DFT results

K3Os2O8 (space group C2/m, #12)
functional: r²SCAN
remark: the magnetic order is undecided
magnetic moment per atom: 0.00 Bohr magnetons per atom

(0 1 1)-oriented Mg4NiPb surface (space group Immm, #71), spin-paired calculation
functional: r²SCAN
WF: 3.74 eV

L12 HoAl3
functional: r²SCAN
modulus of rigidity: 73 GPa
Young's modulus (Y): 171 GPa

CaZn2P2 (space group P-3m1, #164), element: Zn
functional: r2SCAN, initial state alone
site-averaged Zn 2p3/2 BE (initial-state approximation): 1021.21 eV
initial-state ΔE_B of Zn 2p3/2 (max − min over sites): 0.00 eV

In3Se4 (space group R-3m, #166)
functional: r²SCAN
density: 6.00 g/cc
decomposition energy (negative if stable): 37 meV per atom
atomization energy per atom: 3.12 eV per atom
D(E_F): 0.14 per eV per atom

Ti2MoIn (space group P4/mmm, #123)
functional: r²SCAN
formation energy from the elements: -0.29 eV per atom

SrAg2GeSe4 (space group I222)
functional: HSE06
calculated bandgap energy: 0.78 eV

Mg2CdZn2S5 (space group I-4m2), (101) surface
functional: r²SCAN
surface energy σ: 0.66 J m⁻²